## AlBF6 (Fm-3m)
hybrid DFT (HSE06) results
calculated direct band gap: 9.78 eV